DFT results

Calculations on Zr2Co2Ga (C2/m) with r2SCAN meta-GGA yield a lattice parameter a of 8.536 Å, a lattice constant b of 5.213 Å, a unit cell dimension c of 3.984 Å, a theoretical density of 7.837 g/cc, a mean NN distance of 2.505 Å and an average distance between Ga and its 4 nearest neighbours of 2.439 Å.
With PET-MAD-S 1.6 (machine-learned potential), we obtain for Sr6N2BiSb (Fm-3m) a Hill-averaged shear modulus GH of 37.38 GPa, a Young's modulus (Voigt–Reuss–Hill average) of 89.07 GPa, a frequency of the highest optical mode at Γ in the computed cell of 385.9 cm^-1, a formation energy referenced to the Pm-3m phases of Sr3NBi and Sr3NSb of 0.567 meV atom⁻¹, a ν (Hill average) of 0.191 and an isotropic aggregate VP of 4.328 km s⁻¹.